LDA predicts that Mo₃InTe₃ in P6₃/m, No. 176 (biaxially strained by +3% in the (0001) plane) has a volume of 25.1 Å³/atom.